Simulation summary

At the TM level, trigonal WMo2AlN4 (space group P3m1) shows an electronic density of states near the Fermi level (within about 0.2 eV) of 0.606 states/eV per atom.
At the MACE-MPA-0 (machine-learned potential) level, neutral Rh on the Se site (RhSe) in rhombohedral NaRhSe2 (space group R-3m) (28 atoms per supercell, pure elements as reference) shows a defect formation enthalpy ΔHf of 3.10 eV.